First-principles data

Q: What does vdW-DF3-opt2 give for In4MoNbS4 (P-6m2, no. 187)?
A: The density is 5.92 g/cm³, the energy above competing phases is 40 meV/atom and the states at Fermi level is 0.48 per eV per atom.

Q: What does r2SCAN give for BaCaNNa3 (P3m1, no. 156)?
A: The density is 2.16 g/cm³, the energy above competing phases is 43 meV/atom, the cohesive energy is 2.36 eV/atom and the states at Fermi level is 0.43 per eV per atom.

Q: What does PBEsol give for NaCoF3 (Cmcm)?
A: The density is 4.09 g/cm³.

Task: estimate the r2SCAN result for CoNbSi (Pnma, no. 62).
Answer: density 7.55 g/cm³, energy above competing phases -108 meV/atom, cohesive energy 5.97 eV/atom and states at Fermi level 0.25 per eV per atom

Task: estimate the r2SCAN result for FO6P2Y (Imma, no. 74).
Answer: density 2.83 g/cm³ and cohesive energy 5.85 eV/atom

Task: estimate the r2SCAN+D4 result for AsBrZr (Pmmn, no. 59).
Answer: density 5.01 g/cm³ and energy above competing phases 110 meV/atom

Task: estimate the r2SCAN+rVV10 result for InS4Sn2Tl (P2/m, no. 10).
Answer: density 6.04 g/cm³, cohesive energy 3.48 eV/atom and states at Fermi level 0.406 per eV per atom

Task: estimate the r2SCAN+rVV10 result for AsBrSn (P21/m, no. 11).
Answer: density 5.50 g/cm³, cohesive energy 2.94 eV/atom and states at Fermi level 0.25 per eV per atom

Q: What does r2SCAN give for Na2O9Re3 (P-3m1, no. 164)?
A: The density is 7.51 g/cm³, the energy above competing phases is 25 meV/atom, the cohesive energy is 5.45 eV/atom and the states at Fermi level is 0.27 per eV per atom.

Q: What does r2SCAN give for AgP2S6Sb (P21, no. 4)?
A: The density is 3.46 g/cm³, the energy above competing phases is 12 meV/atom and the cohesive energy is 3.27 eV/atom.

Q: What does PBEsol give for Ca3PdSr (Pm-3m, no. 221)?
A: The density is 2.86 g/cm³ and the states at Fermi level is 0.68 per eV per atom.

Task: estimate the r2SCAN+rVV10 result for Ge2S5Sr (Fd-3m, no. 227).
Answer: density 3.31 g/cm³, energy above competing phases 4 meV/atom and cohesive energy 4.13 eV/atom

Q: What does r2SCAN+rVV10 give for PbSn2Cl6 (Pnma)?
A: The density is 4.68 g/cm³, the energy above competing phases is 4 meV/atom and the cohesive energy is 3.29 eV/atom.

Q: What does r2SCAN give for FeH6HfNa (F-43m, no. 216)?
A: The density is 6.49 g/cm³, the cohesive energy is 3.16 eV/atom and the states at Fermi level is 0.117 per eV per atom.

Q: What does r2SCAN give for BaPPt3 (P4mm, no. 99)?
A: The density is 12.82 g/cm³, the energy above competing phases is 42 meV/atom, the cohesive energy is 5.34 eV/atom and the states at Fermi level is 0.56 per eV per atom.

Task: estimate the r2SCAN+rVV10 result for metatitanic acid (TiO(OH)2) (Imm2, no. 44).
Answer: density 3.09 g/cm³ and cohesive energy 5.14 eV/atom

Q: What does r2SCAN give for AgLi2Pd3 (P-3m1, no. 164)?
A: The density is 8.41 g/cm³, the energy above competing phases is 28 meV/atom, the cohesive energy is 3.35 eV/atom and the states at Fermi level is 0.38 per eV per atom.

Task: estimate the r2SCAN+rVV10 result for wurtsalt ZnZrN2 (P3m1).
Answer: density 6.29 g/cm³, energy above competing phases -53 meV/atom and cohesive energy 5.49 eV/atom

Q: What does r2SCAN give for Ag3O2 (R-3m)?
A: The density is 7.16 g/cm³, the cohesive energy is 2.89 eV/atom and the states at Fermi level is 0.592 per eV per atom.

Task: estimate the r2SCAN result for MoO13V4 (Pmm2, no. 25).
Answer: density 3.58 g/cm³, energy above competing phases 20 meV/atom and cohesive energy 5.77 eV/atom

Q: What does r2SCAN give for AuF2K (R-3m, no. 166)?
A: The density is 5.21 g/cm³, the energy above competing phases is 102 meV/atom and the cohesive energy is 3.36 eV/atom.

Q: What does r2SCAN+rVV10 give for CNb2Sb2 (P-3m1, no. 164)?
A: The density is 7.57 g/cm³, the energy above competing phases is 78 meV/atom, the cohesive energy is 5.77 eV/atom and the states at Fermi level is 0.43 per eV per atom.

Q: What does optB86b-vdW give for Li4PdPt3 (P-6m2, no. 187)?
A: The density is 10.93 g/cm³, the energy above competing phases is -3 meV/atom and the states at Fermi level is 0.30 per eV per atom.

Q: What does vdW-DF-cx give for AuAlS2 (R-3m)?
A: The density is 6.22 g/cm³ and the energy above competing phases is -26 meV/atom.

Q: What does r2SCAN+rVV10 give for CaNaS2Se2Ta (Pnma, no. 62)?
A: The density is 3.99 g/cm³, the energy above competing phases is 64 meV/atom and the cohesive energy is 4.76 eV/atom.

Task: estimate the r2SCAN result for NiP2PdTb (I-4m2, no. 119).
Answer: density 8.40 g/cm³, energy above competing phases 66 meV/atom and states at Fermi level 0.27 per eV per atom

Q: What does r2SCAN+rVV10 give for Pb3Sb2 (R-3m, no. 166)?
A: The density is 8.84 g/cm³, the energy above competing phases is -12 meV/atom, the cohesive energy is 3.02 eV/atom and the states at Fermi level is 0.19 per eV per atom.

Task: estimate the r2SCAN result for Na2PtH2 (I4/mmm).
Answer: density 5.69 g/cm³, energy above competing phases 2 meV/atom, cohesive energy 2.88 eV/atom and states at Fermi level 0.05 per eV per atom

Task: estimate the r2SCAN+rVV10 result for BiK (P21/c, no. 14).
Answer: density 5.15 g/cm³, energy above competing phases -24 meV/atom and cohesive energy 2.21 eV/atom

Q: What does r2SCAN+rVV10 give for rhombohedral Cu9S5?
A: The density is 5.99 g/cm³, the energy above competing phases is 71 meV/atom, the cohesive energy is 3.92 eV/atom and the states at Fermi level is 0.33 per eV per atom.
Experimentally, Cu9S5 (digenite) has a density of 5.55 g/cm³.

Task: estimate the r2SCAN result for RbYbBr3 (Pnma).
Answer: density 4.71 g/cm³, energy above competing phases -18 meV/atom and cohesive energy 3.50 eV/atom

Task: estimate the r2SCAN result for AgGaGePt3 (P-6m2, no. 187).
Answer: density 12.89 g/cm³, cohesive energy 4.80 eV/atom and states at Fermi level 0.232 per eV per atom